r2SCAN predicts that rhombohedral Mg2Pt2SnSb in No. 160 has an energy of formation of -0.8 eV/atom.
r2SCAN predicts that orthorhombic CsHgScSe3 in No. 63 has an energy of formation of -1.3 eV/atom.
r2SCAN gives TiH2 in P63/mmc (no spin) an energy of formation of -0.5 eV/atom. As measured, TiH2 (phase not stated) has a formation enthalpy of -0.499 eV/atom (298 K).
r²SCAN+rVV10 gives rhombohedral CsSrI3 in No. 167 an energy of formation of -1.9 eV/atom.